Computed values

1. aqueous Sn(OH)3-OSn(OH)3 + H3PO4 reaction (Sn–O cleavage, SnO2 cluster model), 1 M etchant, no further explicit water, pathway beginning with the metal binding the incoming group: PBE0-D3(BJ)/SMD//B3LYP-D4 (remark: this method missed its lab check; the metal has fewer neighbors than in many solids, so may react far more easily than its film; the metal may hold too few waters; ωB97M-V's barriers on metals are below measured ones; forms with a further bridge, which can be much lower, were left out) ΔG‡ at 25 °C (maximum rise in G from the reactants or any prior minimum) 44.4 kJ/mol, log₁₀(k_TST/s⁻¹) per bond (25 °C, [etchant] = 1 M) 5.0
2. Si-O hydrolysis step in acidic wet etching of SiO2 (modeled by the SiF3-OSiH3 cluster) with aqueous H3O⁺, no extra explicit H2O, [etchant] = 1 M, associative mechanism: LC-ωPBE-D3(BJ)/SMD//B3LYP-D4 (remark: this method missed its lab check; with so few waters the barrier may be far off) ΔG‡ at 25 °C (maximum rise in G from the reactants or any prior minimum) 113.3 kJ/mol, log₁₀(k_TST/s⁻¹) per bond (25 °C, [etchant] = 1 M) -7.1
3. the aqueous oxidation of the Si-H bond of SiH(NH2)2-H (a cluster model of hydrogen-rich nitride or polysilazane) by HO2⁻, 3 further explicit waters, etchant at 1 mol/L, multistep oxidation: ωB97M-V/SMD//B3LYP-D4 (remark: this method missed its lab check; probably overstates the barrier, as another protonated group would leave first; probably too high, as this functional overestimates saddles with a long O-O bond) ΔG‡ at 25 °C (maximum rise in G from the reactants or any prior minimum) 73.4 kJ/mol, log₁₀(k_TST/s⁻¹) per bond (25 °C, [etchant] = 1 M) -0.1
4. B–O bond cleavage in B(OH)2-OSi(OH)3 (a borosilicate glass cluster model) by H3PO4 in aqueous solution, no explicit water beyond the model, etchant concentration 1 mol·L⁻¹, secondary associative path (not the lowest found): PBE0-D3(BJ)/SMD//B3LYP-D4 (remark: this method missed its lab check) ΔG‡ at 25 °C (maximum rise in G from the reactants or any prior minimum) 51.8 kJ/mol
5. aqueous cleavage of the Si-C bond of Si(OH)3-C6H5 (a cluster model of a low-k film, as made or after a plasma) by water, pure water, 3 explicit water molecules added, direct adduct-free alternative to the lowest pathway identified: ωB97M-V/C-PCM//B3LYP-D4 (remark: this method missed its lab check) ΔG‡ at 25 °C (maximum rise in G from the reactants or any prior minimum) 175.8 kJ/mol
6. aqueous SiH2(GeH3)-GeH3 + F⁻ reaction (Si–Ge cleavage, SiGe cluster model), 1 extra explicit H2O, 1 M etchant, associative mechanism: ωB97M-V/C-PCM//B3LYP-D4 (remark: this method missed its lab check; with so few waters the barrier may be far off; ωB97M-V's barriers for Ge and SiGe are far above those from measured etch rates) ΔG‡ at 25 °C (maximum rise in G from the reactants or any prior minimum) 31.8 kJ/mol, log₁₀(k_TST/s⁻¹) per bond (25 °C, [etchant] = 1 M) 7.2
7. F⁻-mediated scission of Si-N in SiF2-NH of ring SiF2NH(SiH2NH)3 (cluster model for silicon nitride) in water, 3 extra explicit H2O, [etchant] = 1 M, associative pathway: ωB97M-V/C-PCM//B3LYP-D4 (remark: this method missed its lab check; ωB97M-V's Si-N barriers are far below those from measured etch rates) largest free energy barrier at 25 °C measured from the reactants or any preceding on- or off-pathway minimum 68.9 kJ/mol, log₁₀(k_TST/s⁻¹) per bond (25 °C, [etchant] = 1 M) 0.7
8. the aqueous cleavage of the Sc-O bond of ScCl2(H2O)-OSc(OH)2(H2O) (a cluster model of Sc2O3) by water, 3 further explicit waters, in pure water, hydrolysis: LC-ωPBE-D3(BJ)/SMD//B3LYP-D4 (remark: this method missed its lab check; the metal has fewer neighbors than in many solids, so may react far more easily than its film; the metal may hold too few waters; ωB97M-V's barriers on metals are below measured ones; forms with a further bridge, which can be much lower, were left out) ΔG‡ at 25 °C (maximum rise in G from the reactants or any prior minimum) 56.6 kJ/mol, log10 k (Eyring, per bond, k in s⁻¹, 25 °C, pure water) 2.9
9. cleavage of the Al–N bond by aqueous OH⁻ in the Al(NH2)2(NH3)-NHAl(NH2)2(NH3) cluster model of AlN, extra explicit H2O: 3, etchant: 1 mol/L, reaction type: hydrolysis: ωB97M-V/C-PCM//B3LYP-D4 (remark: this method missed its lab check; a structure keeps a stray imaginary mode; the metal has fewer neighbors than in many solids, so may react far more easily than its film; the metal may hold too few waters; ωB97M-V's barriers on metals are below measured ones; forms with a further bridge, which can be much lower, were left out) ΔG‡ at 25 °C (maximum rise in G from the reactants or any prior minimum) 35.7 kJ/mol, log₁₀(k_TST/s⁻¹) per bond (25 °C, [etchant] = 1 M) 6.5
10. aqueous ScF2(H2O)-NHSc(OH)2(H2O) + H3PO4 reaction (Sc–N cleavage, ScN cluster model), +3 explicit H₂O, c(etchant) = 1 mol/L, metal first coordinates the entering group, alternative to the most favorable path found: ωB97M-V/C-PCM//B3LYP-D4 (remark: this method missed its lab check; the metal has fewer neighbors than in many solids, so may react far more easily than its film; the metal may hold too few waters; ωB97M-V's barriers on metals are below measured ones; forms with a further bridge, which can be much lower, were left out) ΔG‡ at 25 °C (maximum rise in G from the reactants or any prior minimum) 64.2 kJ/mol
11. aqueous H2O2 oxidation, with HCl participating, of the Si–Ge bond in a cluster mimicking SiGe (SiH(OH)2-GeH3), +3 explicit H2O, [preassociated etchant] = 1 M, stepwise oxidation: PBE0-D3(BJ)/SMD//B3LYP-D4 (remark: this method missed its lab check; ωB97M-V's barriers for Ge and SiGe are far above those from measured etch rates) ΔG‡ at 25 °C (maximum rise in G from the reactants or any prior minimum) 71.7 kJ/mol, log10 of the reaction rate per bond in 1/s from the Eyring equation at 25 °C with the preassociated etchant complex at 1 M 0.2
12. aqueous cleavage of the Si-H bond of SiH2(CH3)-H (a cluster model of hydrogen-rich SiC or SiCO) by HF, 3 additional explicit water molecules, 1 M etchant, direct pathway without adduct formation: DLPNO-CCSD(T)/CBS//B3LYP-D4 plus ωB97M-V/SMD solvation (remark: this method missed its lab check) ΔG‡ at 25 °C (maximum rise in G from the reactants or any prior minimum) 110.2 kJ/mol, log₁₀(k_TST/s⁻¹) per bond (25 °C, [etchant] = 1 M) -6.5